DFT results

low-density amorphous structure of InGaZnO$_4$ at 4.75 grams per cubic centimetre, O atom (bonded to 3 In; to 4 In without the defect; 2.93 Å from the defect) at an O vacancy (charge 0; the missing O was bonded to 3 In; nearest metals In at 1.9 Å, In at 2.0 Å, In at 3.0 Å, Zn at 3.3 Å and In at 3.6 Å)
functional: LAK on r2SCAN geometries
remark: such values missed their lab check; a learned potential made the glass; the sign means little, as η is near 1
electric quadrupole coupling constant C_Q of the O-17 nucleus: -2.49 MHz